{"compound": "A15 V3Au", "space_group": "Pm-3n", "system": "Mo substituting for Au, 1 in 8", "method": "HSE06", "ΔE_sub [eV]": -0.64}